| Compound | Method | Result |
|---|---|---|
| Fm-3m Al(100) on C2/c BiVO4(010) | r2SCAN+rVV10 | minimum atom–atom distance between film and substrate 1.79 Å; interface dipole (ID) -0.609 eV |
| Fm-3m Pt(110) on F-43m SiGe(110) | r2SCAN+rVV10 | minimum atom–atom distance between film and substrate 2.29 Å; interface dipole (ID) 0.269 eV |
| Ba<sub>2</sub>Nb<sub>5</sub>O<sub>9</sub>(001)/Cs<sub>2</sub>O(0001) stack | r2SCAN+rVV10 | minimum atom–atom distance between film and substrate 3.08 Å; interface dipole (ID) 1.67 eV |
| HfTe<sub>3</sub>(001)/SnO<sub>2</sub>(100) stack | r2SCAN+rVV10 | minimum atom–atom distance between film and substrate 3.08 Å; interface dipole (ID) -1.36 eV |
| Co<sub>2</sub>MnSi(110)/Sr<sub>2</sub>Ta<sub>2</sub>O<sub>7</sub>(010) stack | r2SCAN+rVV10 | minimum atom–atom distance between film and substrate 2.08 Å; interface dipole (ID) 1.23 eV |
| P63/mmc BN(0001) on P3121 GaPO4(0001) | r2SCAN+rVV10 | minimum atom–atom distance between film and substrate 1.57 Å |
| ZrGe<sub>2</sub>(010)/Ar(100) stack | r2SCAN+rVV10 | minimum atom–atom distance between film and substrate 3.16 Å |
| Al(100)/ZnSe(100) stack, lattice match 2 | r2SCAN+rVV10 | minimum atom–atom distance between film and substrate 2.65 Å; interface dipole (ID) -0.123 eV |
| Au(111)/PbCl<sub>2</sub>(001) stack | r2SCAN+rVV10 | minimum atom–atom distance between film and substrate 2.65 Å; interface dipole (ID) 0.586 eV |
| hexagonal Co(0001)/ScB<sub>12</sub>(111) stack | r2SCAN+rVV10 | minimum atom–atom distance between film and substrate 2.03 Å |
| Co<sub>2</sub>Si(100)/tetragonal ZrO<sub>2</sub>(001) stack | r2SCAN+rVV10 | minimum atom–atom distance between film and substrate 1.84 Å; interface dipole (ID) -0.406 eV |
| Tc(10-11)/hexagonal GaN(11-20) stack | r2SCAN+rVV10 | minimum atom–atom distance between film and substrate 1.99 Å; interface dipole (ID) 0.428 eV |
| Pt<sub>2</sub>Si(112)/SnO<sub>2</sub>(100) stack | r2SCAN+rVV10 | minimum atom–atom distance between film and substrate 1.70 Å; interface dipole (ID) -1.13 eV |
| Cmcm YGe(111) on Pna21 ZnCl2(100) | r2SCAN+rVV10 | minimum atom–atom distance between film and substrate 2.35 Å; interface dipole (ID) -1.17 eV |
| Fm-3m LaMg3(100) on P63/mmc BN(0001), fit 2 | r2SCAN+rVV10 | minimum atom–atom distance between film and substrate 3.39 Å; interface dipole (ID) 1.00 eV |
| Fm-3m ErSb(100) on Fm-3m SrSe(100) | r2SCAN+rVV10 | minimum atom–atom distance between film and substrate 3.01 Å; interface dipole (ID) 1.51 eV |
| Fm-3m Pt(110) on Cmcm Sr2Ta2O7(010) | r2SCAN+rVV10 | minimum atom–atom distance between film and substrate 2.22 Å; interface dipole (ID) 1.70 eV |
| Pm-3m LaPd3(110) on I-42d CuInSe2(110) | r2SCAN+rVV10 | minimum atom–atom distance between film and substrate 2.46 Å; interface dipole (ID) -0.597 eV |
| AgBr(100)/cubic SrZrO<sub>3</sub>(100) stack | r2SCAN+rVV10 | minimum atom–atom distance between film and substrate 2.32 Å; interface dipole (ID) 2.09 eV |
| In(101)/Ag<sub>3</sub>AsSe<sub>3</sub>(11-20) stack | r2SCAN+rVV10 | minimum atom–atom distance between film and substrate 2.78 Å; interface dipole (ID) -0.933 eV |
| P63mc Ru7B3(10-10) on P42/mnm MgF2(100) | r2SCAN+rVV10 | minimum atom–atom distance between film and substrate 2.24 Å; interface dipole (ID) -0.269 eV |
| Zr(0001)/HfS<sub>2</sub>(0001) stack | r2SCAN+rVV10 | minimum atom–atom distance between film and substrate 2.49 Å; interface dipole (ID) -0.749 eV |
| Ir(111)/TiO<sub>2</sub>(101) [P4<sub>2</sub>/mnm] stack | r2SCAN+rVV10 | minimum atom–atom distance between film and substrate 2.03 Å; interface dipole (ID) 0.441 eV |
| Mg(0001)/IrSb<sub>3</sub>(110) stack | r2SCAN+rVV10 | minimum atom–atom distance between film and substrate 2.52 Å |